DFT results

Compound, Case, Functional, Result
pre-reaction complex in the gas-phase reaction of HfCl₄ with Si(OH)(CH₃)(OSiH₃)₂ to give Hf(OSi(CH₃)(OSiH₃)₂)Cl₃ and HCl, singlet; second reactant: a molecular model of a silanol beside a methyl; surface modeled: a low-k organosilicate, ωB97X-D3(BJ), distance between the H and Cl atoms that become bonded in the reaction 2.63 angstrom; Mayer bond order of the H–Cl bond formed in the reaction 0.00
the transition state of the gas-phase protolysis PtCl2(CO)2 + CH3CH(CH3)OH → Pt(CH3CH(CH3)O)Cl(CO)2 + HCl, "singlet path, step 2 of 2", ωB97X-D3(BJ), distance between the H and Cl atoms that become bonded in the reaction 1.36 angstrom; Mayer bond order of the H–Cl bond formed in the reaction 0.81
saddle point of the gas-phase MoCl₄ + (CH₃)₂NNH₂ → Mo(CH₃N(CH₃)NH)Cl₃ + HCl protolysis step, triplet PES, ωB97X-D3(BJ), length of the forming H–Cl bond 1.36 angstrom; forming-bond H-Cl Mayer BO 0.79
pre-reaction complex of the gas-phase protolysis NbCl₅ + CH₃CH(CH₃)OH → Nb(CH₃CH(CH₃)O)Cl₄ + HCl, spin-zero state, ωB97X-D3(BJ), distance between the H and Cl atoms that become bonded in the reaction 2.63 angstrom; Mayer bond order of the H–Cl bond formed in the reaction 0.00
the reactant complex of the gas-phase silylation ScCl3 + SiHCl3 → Sc(SiCl3)Cl2 + HCl, singlet, ωB97X-D3(BJ), distance between the H and Cl atoms that become bonded in the reaction 3.03 angstrom; Mayer bond order of the H–Cl bond formed in the reaction 0.00
the product complex of the gas-phase reaction HCl + Si(OH)3(Si(OH)3) → SiH(OH)3 + SiCl(OH)3, "singlet; second reactant: a molecular model of an oxygen vacancy, which is an Si-Si bond; surface modeled: silica", ωB97X-D3(BJ), H-Cl bond length (bond that breaks during the reaction) 5.11 angstrom; Mayer bond order of the H–Cl bond broken in the reaction 0.00; Si–Si distance (breaking bond) 4.38 angstrom; breaking Si–Si bond order from Mayer analysis 0.00; distance between the H and Si atoms that become bonded in the reaction 1.48 angstrom; Mayer bond order of the H–Si bond formed in the reaction 0.96
prereaction complex for the SiCl₂(CH₂CH₂CH₃)(OSiF(OSiH₃)₂) + HCl channel of the gas-phase SiCl₃(CH₂CH₂CH₃) + SiF(OH)(OSiH₃)₂ reaction, singlet; second reactant: a molecular model of a silanol beside a fluoride; surface modeled: silica, ωB97X-D3(BJ), distance between the H and Cl atoms that become bonded in the reaction 2.64 angstrom; Mayer bond order of the H–Cl bond formed in the reaction 0.03
transition state of the gas-phase reaction MoOCl4 + SiF(OH)(OSiH3)2 → MoO(OSiF(OSiH3)2)Cl3 + HCl, singlet path; second reactant: a molecular model of a silanol beside a fluoride; surface modeled: silica, ωB97X-D3(BJ), length of the forming H–Cl bond 1.54 angstrom; forming-bond H-Cl Mayer BO 0.55
the gas-phase reaction MoCl5 + Si(OOH)(OSiH3)3 → Mo(OOSi(OSiH3)3)Cl4 + HCl, second reactant: a molecular model of a hydroperoxide; surface modeled: silica, ωB97X-D3(BJ), new H–Cl bond length in the second product 1.28 angstrom; Mayer's bond order for the new hydrogen-chlorine bond in the second-listed product 0.99
transition state for the gas-phase protolysis reaction TaCl₅ + HI → TaCl₄I + HCl, singlet pathway, ωB97X-D3(BJ), length of the forming H–Cl bond 1.63 angstrom; forming-bond H-Cl Mayer BO 0.36
entrance-channel complex of the gas-phase RuCl₄ + CH₃OH → Ru(CH₃O)Cl₃ + HCl protolysis, spin-zero state, ωB97X-D3(BJ), distance between the H and Cl atoms that become bonded in the reaction 2.63 angstrom; Mayer bond order of the H–Cl bond formed in the reaction 0.00
reactant complex of the gas-phase reaction WCl5 + cyclo[NHSiH2NHSiH2] → W(cyclo[NSiH2NHSiH2])Cl4 + HCl, doublet; second reactant: a molecular model of a silazane ring of two Si; surface modeled: silicon nitride, ωB97X-D3(BJ), distance between the H and Cl atoms that become bonded in the reaction 2.56 angstrom; Mayer bond order of the H–Cl bond formed in the reaction 0.00
TS of SiCl(CH₃)₃ + Si(NH₂)(OSiH₃)₃ → Si(CH₃)₃(NHSi(OSiH₃)₃) + HCl (gas phase), "singlet path, step 1 of 2; second reactant: a molecular model of an amino group on oxide; surface modeled: silicon oxynitride", ωB97X-D3(BJ), distance between the H and Cl atoms that become bonded in the reaction 2.48 angstrom; Mayer bond order of the H–Cl bond formed in the reaction 0.00
transition state for the gas-phase protolysis reaction BCl₃ + HI → BCl₂I + HCl, singlet pathway, ωB97X-D3(BJ), length of the forming H–Cl bond 1.57 angstrom; forming-bond H-Cl Mayer BO 0.43
reactant complex of the gas-phase protolysis MoO2Cl2 + CH3CH(CH3)OH → MoO2(CH3CH(CH3)O)Cl + HCl, spin-zero state, ωB97X-D3(BJ), distance between the H and Cl atoms that become bonded in the reaction 2.41 angstrom; Mayer bond order of the H–Cl bond formed in the reaction 0.03
pre-reaction complex of the gas-phase protolysis ScCl₃ + (CH₃)₃CNH₂ → Sc((CH₃)₃CNH)Cl₂ + HCl, spin-zero state, ωB97X-D3(BJ), distance between the H and Cl atoms that become bonded in the reaction 3.07 angstrom; Mayer bond order of the H–Cl bond formed in the reaction 0.00